First-principles data

| formula | space group | case | method | remark | maximum atomic displacement in the host lattice [Å] |
|---|---|---|---|---|---|
| tetragonal Ru2NiB2 | P4/mbm | neutral interstitial H atom (H_i), 40-atom cell | r2SCAN | - | 0.028 |
| tetragonal Ba5InGa2 | I4/mcm | neutral interstitial Ar atom (Ar_i), 32-atom cell | r2SCAN | - | 0.279 |
| Cs2Tl3Br5 | C2/m | neutral F interstitial, 30-atom cell | r2SCAN | - | 0.757 |
| tetragonal LuScCu2O2Se2 | P4mm | neutral interstitial H atom (H_i), 32-atom cell | PBEsol | - | 0.353 |
| tetragonal Sr4RuFe3O12 | P4/mmm | neutral O self-interstitial (O_i), 40-atom cell | r2SCAN | - | 0.584 |
| trigonal SnTe2 | P-3m1 | neutral Te self-interstitial (Te_i), 27-atom cell | PBEsol | - | 2.353 |
| triclinic BaLaZnNbO6 | P1 | neutral vacancy on the O sublattice (VO) (site 2 of 6), 40-atom cell | HSE06 | - | 0.645 |
| orthorhombic Sc3Si | Pnma | neutral vacancy on the Sc sublattice (VSc) (12-fold site), 32-atom cell | r2SCAN | - | 0.207 |
| HSbS2 | P-1 | neutral Sb vacancy, 32-atom cell | r2SCAN+D3(BJ) | - | 1.172 |
| monoclinic Sb8Te3 | C2/m | neutral Sb self-interstitial (Sb_i), 33-atom cell | r2SCAN+D3(BJ) | - | 0.880 |
| monoclinic Rb3As2 | C2/c | neutral interstitial Li atom (Li_i), 30-atom cell | r2SCAN | - | 0.730 |
| cubic ZnIn2 | Fm-3m | neutral interstitial O atom (O_i), 24-atom cell | r2SCAN | - | 0.444 |
| HfZr2N | Immm | neutral O interstitial, 36-atom cell | r2SCAN | - | 0.094 |
| triclinic MnCl2Br2 | P-1 | neutral interstitial H atom (H_i), 30-atom cell | rVV10 | - | 0.305 |
| orthorhombic Cs2UO4 | Cmmm | neutral vacancy on the U sublattice (VU), 28-atom cell | PBEsol | - | 1.288 |
| monoclinic Sc5TiAs6 | C2/m | neutral As self-interstitial (As_i), 36-atom cell | r2SCAN | doubtful: the result may have an error that comes from the set-up or the analysis | 2.270 |
| trigonal YZrIr | P31m | neutral Ir self-interstitial (Ir_i), 27-atom cell | r2SCAN | - | 1.879 |
| tetragonal MgLa2Pt3Zn4 | P-4m2 | neutral Zn self-interstitial (Zn_i), 30-atom cell | r2SCAN | - | 0.558 |
| monoclinic BaTi2AlO6 | Cm | neutral interstitial F atom (F_i), 30-atom cell | r2SCAN | - | 0.267 |
| Sr2HfTe4 | Pbam | neutral O interstitial, 28-atom cell | r2SCAN | - | 0.826 |
| Ba2WInO6 | Fm-3m | neutral W interstitial, 30-atom cell | r2SCAN | - | 0.469 |
| trigonal Hf2TaS5Te | P3m1 | neutral Hf self-interstitial (Hf_i), 36-atom cell | r2SCAN+D3(BJ) | - | 0.431 |
| orthorhombic La2RhGe | Amm2 | neutral Rh self-interstitial (Rh_i), 24-atom cell | r2SCAN | - | 0.394 |
| rhombohedral Ba8Pd3Cu | R-3m | neutral Pd self-interstitial (Pd_i), 24-atom cell | r2SCAN | - | 0.141 |